{"formula": "Cr4Cu2CN", "sg": "Pmm2, No. 25", "xc": "PET-OMat-S (machine-learned potential)", "remark": "doubtful: the cell and its end members may not have kept one structure", "mixing energy relative to Cr2CuN and Cr2CuC in the Pmmn structure [meV per atom]": -0.303}